DFT results

Q: What does r²SCAN give for MnFeB2 (P21/m)?
A: The heat of formation is -0.4 eV atom⁻¹.

Q: What does HSE06+D3 give for Cu2ZnIn2S5 (C222)?
A: The net magnetization is 0.0 μB per atom.

Q: What does r²SCAN give for Ta2AuAl3 (P63/mmc)?
A: The r.m.s. velocity on the Fermi surface is 4.57 10⁵ m/s, the a-axis plasma frequency is 2.18 eV, the plasma frequency along the b axis is 2.18 eV and the ħω_p,c is 3.46 eV.

Task: estimate the HSE result for Rb2PdP2 (Cmcm).
Answer: largest eigenvalue of the κl tensor at 300 K (HSE06 + BTE) 1.22 W/(m·K)

Q: What does r²SCAN+U give for LiNiSnO4 (Imma)?
A: The volume per atom is 11 Å³/atom.

Task: estimate the r²SCAN+rVV10 result for Sr2ZnS3 (Pnma).
Answer: volume per atom 23 Å³/atom

In experiments on Si (Fd-3m), the surface energy is 1.23 J/m² ({111} implied).
Q: What does r²SCAN give for the (10-13) face of hexagonal diamond Si (P63/mmc)?
A: The γ_surf is 1.6 J/m^2.

Q: What does r²SCAN give for the (10-10) face of CdZn4S5 (P3m1)?
A: The γ_surf is 0.5 J/m^2.

Task: estimate the HSE result for In3Ga5O12 (Ia-3d).
Answer: net magnetization 0.0 μB per atom

Task: estimate the r²SCAN result for YCuIn2 (I4/mmm).
Answer: intraband plasma energy at the r2SCAN level 4.77 eV, r2SCAN resistivity of a square wire of width 8 nm at 300 K 30.9 μΩ-cm, phonon contribution to the resistivity at 77 K (Ziman formula, r2SCAN meta-GGA) 3.21 μΩ-cm, Drude relaxation time at 300 K (r2SCAN) 13.5 fs, temperature coefficient of the phonon-limited resistivity at 300 K in r2SCAN 0.347 % per K and resistivity anisotropy ρ_max/ρ_min (r2SCAN) 2.23

Q: What does Boltzmann equation in the hybrid HSE06+D3 give for TiGeTe4 (Cmc21) (temperature: 300)?
A: The average κL at 300 K (HSE06, BTE) is 4.12 W/(m·K), the lattice thermal conductivity along the least conductive direction at 300 K (BTE, HSE06) is 1.65 W/(m·K), the anisotropy factor κ_lat(max)/κ_lat(min) at T = 300 K from the BTE with the HSE06 hybrid functional is 4.49, the HSE06 mean relative line width of the phonon modes at 300 K from the Peierls-Boltzmann equation is 1.10 % and the coherence fraction κC/κL at 300 K (HSE06, BTE) is 1.00 %.

Task: estimate the HSE result for InSe2 (C2/m).
Answer: calculated direct band gap 1.20 eV

Task: estimate the r²SCAN result for LuMoO4 (I41/a).
Answer: volumetric mass density 7.79 g/cm3, energy relative to competing phases 28 meV/atom and E_coh 6.43 eV atom⁻¹

Q: What does r²SCAN+rVV10 give for CuGa3As2Te2 (P-4m2)?
A: The κ_lat along the a axis at 300 K from the phonon Boltzmann equation in r2SCAN is 15.68 W/(m·K), the b-axis lattice thermal conductivity at 300 K from the Boltzmann transport equation with r2SCAN is 15.68 W/(m·K), the lattice thermal conductivity along the c axis at 300 K (BTE, r2SCAN) is 9.80 W/(m·K), the mean free path above which phonons carry half of the heat at 300 K (Boltzmann transport, r²SCAN) is 97.4 nm, the average lattice thermal conductivity κL at 300 K without isotope scattering (Boltzmann transport equation, r2SCAN) is 14.08 W/(m·K) and the proportion of heat-carrying phonon scattering due to four-phonon interactions in an r2SCAN BTE calculation at 300 K is 12.4 %.

Q: What does r²SCAN give for orthorhombic perovskite CaVO3?
A: The lowest principal plasma energy is 2.04 eV, the principal plasma energy ratio ħω_p,mid/ħω_p,max is 0.86, the solar absorption efficiency of a flat surface is 70 %, the T_vis (daylight, 200 nm thick film) is 59 %, the LSPR quality factor −ε′/ε″ (λ = 555 nm) is 0.00 and the R at 555 nm is 15 %.

Experiment gives SiC (P63mc) a formation enthalpy of -66.6 kJ/mol (4H).
Task: estimate the r²SCAN result for 4H-SiC.
Answer: heat of formation -0.3 eV atom⁻¹

Task: estimate the r²SCAN+U result for clinopyroxene CaFeGe2O6.
Answer: calculated electronic band gap 1.5 eV

Task: estimate the r²SCAN+rVV10 result for ScHf2N3 (C2/m).
Answer: lowest principal plasma energy 6.78 eV, principal plasma energy ratio ħω_p,mid/ħω_p,max 0.97, solar absorption efficiency of a flat surface 15 %, T_vis (daylight, 10 nm thick film) 80 %, LSPR quality factor −ε′/ε″ (λ = 633 nm) 9.08 and R at 633 nm 94 %

Task: estimate the r²SCAN result for Sr4Pt (Cmce).
Answer: principal plasma energy ratio ħω_p,mid/ħω_p,max 0.85, solar absorption efficiency of a flat surface 38 %, T_vis (daylight, 10 nm thick film) 56 %, LSPR quality factor −ε′/ε″ (λ = 633 nm) 0.94, R at 633 nm 63 % and polarization-dependent reflectance difference (633 nm) 5 points

Q: What does r²SCAN give for Na2Zn2O3 (P21/c)?
A: The net magnetization is 0.0 μB per atom.

Task: estimate the G0W0 from r²SCAN, before the exciton result for Li2SeO4 (P21/c).
Answer: one-shot GW bandgap before subtracting the exciton binding energy 4.91 eV

Task: estimate the r²SCAN result for Pd8GaGe2 (Immm).
Answer: phonon-limited resistivity at 300 K along the most conductive direction (r2SCAN, with any spin-orbit correction) 13.21 μΩ-cm

Task: estimate the r²SCAN result for C-type AlP3O9 (Cc).
Answer: highest piezoelectric coupling k² for thickness-longitudinal vibration 0.0 %, d33,max 0.2 pC/N, largest e33 over all crystal orientations 0.03 C/m², largest transverse piezoelectric stress coefficient e31,f of a film clamped in plane 0.04 C/m², maximum piezoelectric voltage constant g33 4.2 mV m/N and highest thin-film figure of merit for energy harvesting (e31,f²/ε) 0.0 GPa

Task: estimate the r²SCAN, of the electrons alone, at long wavelengths result for Nd2O2Se (P-3m1).
Answer: refractive index anisotropy (Δn) 0.015 and refractive index 2.281

Task: estimate the r²SCAN result for Mg30CdZnO32 (P4/mmm).
Answer: volume per atom 9 Å³/atom

Task: estimate the r²SCAN result for CuAlSiSe4 (I-4) (temperature: 300).
Answer: r2SCAN-BTE phonon thermal conductivity at 300 K, maximised over all directions 7.21 W/(m·K), average lattice thermal conductivity κL at 300 K without isotope scattering (Boltzmann transport equation, r2SCAN) 6.14 W/(m·K), proportion of heat-carrying phonon scattering due to four-phonon interactions in an r2SCAN BTE calculation at 300 K 8.9 %, mean free path above which phonons carry half of the heat at 300 K (Boltzmann transport, r²SCAN) 123.9 nm, κ_lat along the a axis at 300 K from the phonon Boltzmann equation in r2SCAN 5.46 W/(m·K) and b-axis lattice thermal conductivity at 300 K from the Boltzmann transport equation with r2SCAN 5.46 W/(m·K)

Q: What does r²SCAN, with independent particles give for Sc3IrC4 (C2/m)?
A: The optical constant k of the film at 365 nm is 2.10 and the n_film(365 nm) is 2.84.

Task: estimate the r²SCAN+rVV10 result for CsZnBr3 (C2/m).
Answer: volumetric mass density 4.23 g/cm3, energy relative to competing phases 0 meV/atom and E_coh 2.85 eV atom⁻¹

Q: What does HSE give for SrZn2O3 (Cmc21) (temperature: 300, grain: 20)?
A: The largest eigenvalue of the κl tensor at 300 K (HSE06 + BTE) is 6.51 W/(m·K), the average lattice thermal conductivity without isotope scattering at 300 K from the Boltzmann transport equation using HSE06 is 5.66 W/(m·K), the Γ_4ph/Γ_total of heat-carrying modes (300 K, BTE, HSE06) is 9.8 %, the κ-weighted median phonon MFP (HSE06, BTE, 300 K) is 33.9 nm, the a-axis lattice thermal conductivity at 300 K (BTE, HSE06) is 4.49 W/(m·K) and the κL along b at 300 K (BTE, HSE06) is 5.75 W/(m·K).

Task: estimate the r²SCAN+rVV10 result for C14 MgIr2.
Answer: bulk elastic modulus 223 GPa

Task: estimate the phonons at Γ and the response to a field (r²SCAN+rVV10) result for AgZnGaTe3 (Cm).
Answer: ε_static as supplied to AMSET 11.8 and effective polar optical phonon energy 24 meV

Q: What does r²SCAN give for CaScPd2 (P4/mmm)?
A: The volume per atom is 20 Å³/atom.